Calculated properties

## monoclinic ScGe3Te6 (No. 11)
r2SCAN+rVV10 results
remark: without scattering by electrons; metallic, and in good metals electrons carry most of the heat; the lattice part leaves out scattering by electrons, so may be too high
mean lattice thermal conductivity with one isotope of each element at 300 K by the Boltzmann equation in r2SCAN: 0.83 W/(m K)
lattice thermal conductivity in its best direction at 300 K by the Boltzmann equation in r2SCAN: 1.71 W/(m K)

## MnSb2Se4 (C2/m)
r2SCAN+rVV10 results
remark: without scattering by spins
mean lattice thermal conductivity with one isotope of each element at 300 K by the Boltzmann equation in r2SCAN: 1.35 W/(m K)
lattice thermal conductivity in its best direction at 300 K by the Boltzmann equation in r2SCAN: 2.33 W/(m K)

## monoclinic Rb2InGe4As7 (No. 8)
r²SCAN results
remark: without scattering by electrons
mean lattice thermal conductivity with one isotope of each element at 300 K by the Boltzmann equation in r2SCAN: 1.35 W/(m K)

## orthorhombic Al4SiC4 (No. 62), temperature: 300, grain: 50
r²SCAN results
mean lattice thermal conductivity with one isotope of each element at 300 K by the Boltzmann equation in r2SCAN: 19.20 W/(m K)
share of the heat-carrying phonons' scattering that is by four-phonon collisions at 300 K by the Boltzmann equation in r2SCAN: 4.5 %
free path beyond which half of the heat is carried at 300 K by the Boltzmann equation in r2SCAN: 79.8 nm
share of the lattice thermal conductivity in r2SCAN at 300 K that is left in grains of 50 nm: 46 %